First-principles data

| Crystal | Symmetry | System | Theory | Computed min. direct gap [eV] |
|---|---|---|---|---|
| Y₂MgO₄ | I4/mmm, no. 139 | under 2 GPa | HSE06@PBE | 4.967 |